Cd-Cu-In compound CdCu<sub>4</sub>In (F-43m) | vdW-DF-cx (remark: doubtful: it includes the strain energy of another functional's geometry) | energy of formation: -0.03 eV per atom
lead monosulfide (Cmcm), under 8 GPa pressure | rev-vdW-DF2 | hole mass (harmonic mean over directions): 0.163 m_e | median energy of the optical transitions: 2.930 eV [measured: PbS (halite, Fm-3m) at ambient pressure: hole mass = 0.1 m_e (density-of-states)]
HfTi3Si2Ge2 (Pm) | PET-MAD-S 1.6 (machine-learned potential) | energy of formation: -0.72 eV per atom
Ta-Mo-Ir compound Ta<sub>4</sub>MoIr<sub>3</sub> (I4/mmm), using the Zr<sub>4</sub>MoIr<sub>3</sub> cell parameters | MVS (remark: doubtful: a control may not isolate what it is meant to, or may not be quite as described) | density of states within about 0.2 eV of the Fermi level: 1.067 states/eV per atom
In<sub>2</sub>AlSb<sub>2</sub>As (Cm) | DFT-r2SCAN | calculated band gap: 0.49 eV
P4Se2S3 (C2/c) | r²SCAN-L | onset of strong absorption (10 per μm): 1.586 eV | reflectance at 589 nm: 33.04 % | refractive index at 589 nm: 3.410 | refractive index at 193 nm: 2.118 | extinction coefficient at 193 nm: 1.537
Ba<sub>2</sub>TlPCl<sub>2</sub> (P-6m2), biaxial ε<sub>∥</sub> = +3%, (0001) plane | DFT-PBEsol | energy relative to the unstrained cell: 10.16 meV/atom | mean in-plane stress, positive in tension: 1.665 GPa
RbMg4Sb3 (P4/mmm) | DFT-r2SCAN | mean electron mass: 0.38 electron masses
Ba-Al compound Ba<sub>5</sub>Al<sub>6</sub> (P-6m2) | SCAN+rVV10 | energy of formation: -0.27 eV per atom
bcc Fe (Im-3m), -1.6% uniaxial strain along [111] | WC | net moment: 2.06 μB per atom [measured: unstrained Fe (Im-3m): saturation moment per atom = 2.22 μB (bulk)]
Al<sub>2</sub>GeSe (I-42d), biaxial ε<sub>∥</sub> = -0.8%, (001) plane | DFT-PBEsol | mean electron mass: 0.32 electron masses
Cr-Co-Sn compound Cr<sub>2</sub>Co<sub>3</sub>Sn<sub>2</sub> (R3m), biaxial ε<sub>∥</sub> = +1%, (0001) plane | CHGNet 0.3.0 (machine-learned potential) | volume: 14.8 Å³ per atom